Q: What does PBEsol ΔSCF on r2SCAN+rVV10 geometries give for a C atom (bonded to 2 H, and to O of the surface) of intact adsorbed CH2 on hydroxylated (0001) surface of α-Al₂O₃ with a bridging OH density of 15.3 nm⁻² (adsorbed at an areal density of 0.73/nm²) (remark: not checked against measurements; at best metastable, as a reacted form is lower)?
A: The C 1s core-level shift with respect to C bound to 4 H atoms in gaseous CH₄ is -2.29 eV.

Q: What does r2SCAN ΔSCF on r2SCAN+rVV10 geometries give for a C atom (bonded to H, N and C) of intact adsorbed pyridine on bare Mo(110) (coverage 0.89 per nm²) (remark: not checked against measurements)?
A: The core-level C 1s binding-energy shift (relative to C bonded to H, N and C in gaseous pyridine, after adding the adsorbate-free surface's work function) is -1.56 eV, the initial-state part of the C 1s shift (relative to C bonded to H, N and C in gaseous pyridine, after adding the adsorbate-free surface's work function) is 1.56 eV and the final-state (screening) part of the C 1s shift (relative to C bonded to H, N and C in gaseous pyridine, after adding the adsorbate-free surface's work function) is -3.12 eV.

Task: estimate the PBEsol ΔSCF on r2SCAN+rVV10 geometries result for a C atom (in C3H7Cl2Si; bonded to 2 H and 2 C) of reacted Si(nPr)Cl3 (split into C3H7Cl2Si (on Hf and O) and Cl (on Hf)) on hydroxylated monoclinic HfO₂(1̄11) surface (2.3 terminal OH/nm², 2.3 bridging OH/nm²) (adsorbed at an areal density of 0.76/nm²) (remark: not checked against measurements; other products may be lower).
Answer: core-level C 1s binding-energy shift (relative to C bonded to 2 H and 2 C in gaseous Si(nPr)Cl3) -1.49 eV

Task: estimate the PBEsol ΔSCF on r2SCAN+rVV10 geometries result for a C atom (in C3H7Cl2Si; bonded to 2 H and 2 C) of the adsorbed product of the step O-H* + Si(nPr)Cl3 → O-Si(nPr)Cl2* + HCl on α-cristobalite SiO₂(101) surface with 4.9 single silanol groups per nm² (adsorbed at an areal density of 0.61/nm²) (remark: not checked against measurements; the product may have lower forms).
Answer: core-level C 1s binding-energy shift (relative to C bonded to 2 H and 2 C in gaseous Si(nPr)Cl3) -0.64 eV